Calculated properties

| Compound | Space group | System | Method | Calculated energy gap [eV] |
|---|---|---|---|---|
| MoWPt4 | C2/m | -1.6% biaxial strain in the (100) plane | vdW-DF-C09 | 0.00 |
| C8H18N2Te4 | C2/m | at 0.5 gigapascals | HSE06+D3(BJ) | 1.10 |
| CaAg2GeS3Se | P21 | - | HSE06 | 2.35 |
| C14H14Cl2HgN2O | P-1 | at 3 gigapascals | DD-r2SCANH | 3.98 |
| PbBi2Te2Se2 | P2/m | -1.5% uniaxial strain along [100] | N12-SX | 0.75 |
| BaCaPb | Pnma | at 1 gigapascals | BLYP | 0.27 |
| Li3MgAl4 | P-4m2 | in the Li3MgIn4 lattice | PBEsol | 0.00 |
| Zr3Ga3Al2 | Pmmm | +1.5% biaxial strain in (100), no Poisson relaxation | optB86b-vdW | 0.00 |